In on Si's site near the interface of amorphous SiO2 on amorphous InGaZnO4, 5.5 Å into the amorphous SiO2 from interface 1, at a site bonded to 4 O / r²SCAN (remark: one site in one model; the same calculation in HSE06 missed its lab check) / (0/-1) charge transition level above the VBM of amorphous InGaZnO₄ 0.21 eV